Calculated properties

crystal	space group	theory	DOS(EF) [per eV per atom]
CrRh4Pt4	I4/mmm	r2SCAN	1.06
Ga3Ge	Fm-3m	r2SCAN	0.43
In	Fmmm	r2SCAN	0.45
RhCoZrMg	P4mm	r2SCAN	0.34
Bi2Ni2Ba	I4/mmm	r2SCAN	0.56
Sn2Pd9Mn	P4/mmm	r2SCAN	0.58
Ga5Rh3La2	Ibam	r2SCAN	0.46
Mg3Pd6Zn	P21/m	r2SCAN	0.30
YNiZnSi2	I-4m2	r2SCAN	0.22
RuMn2Sr6O12	C2/m	r2SCAN+U	0.040
Ga2Pt2Y	P4/nmm	r2SCAN	0.48
Au3PtBa7	Cm	r2SCAN	0.74
Rh2W	Pnma	r2SCAN	0.49
Cd3Dy	Cmcm	r2SCAN	0.44
Zn9Ag2Cu	P-1	r2SCAN	0.21
Ga16Co3Sc4	P4/mmm	r2SCAN	0.17
Pt4La2Ge3P	Pm	r2SCAN	0.50
AlGaAg6Sr2	C2/m	r2SCAN	0.31
Pd5TlSb	P4/mmm	r2SCAN	0.17
SnAuHf6	Pm-3	r2SCAN	0.51
PuSrGe	P4/nmm	r2SCAN	1.01
Sc5WRu6	Cmmm	r2SCAN	0.42
In2ZrSc5	Pbam	r2SCAN	0.71
Fe2CuSe4	Fd-3m	r2SCAN	0.69